Calculated properties

magnesium indium rhodium oxide (MgInRhO$_{4}$) in P4$_{1}$22, No. 91; r2SCAN; electrons per atom (filled shells, O 2p) 5.0; band centre from the valence band top (filled shells, O 2p) -4.11 eV
calcium gold antimonide (Ca$_{2}$Au$_{2}$Sb) in Immm, No. 71; r²SCAN+rVV10; electrons per atom (filled shells, Au 5d) 9.8; band centre from the Fermi level (filled shells, Au 5d) -5.18 eV; electrons per atom (filled shells, Sb 5s) 1.8; band centre from the Fermi level (filled shells, Sb 5s) -9.78 eV; electrons per atom (filled shells, Sb 5p) 4.4; band centre from the Fermi level (filled shells, Sb 5p) -3.16 eV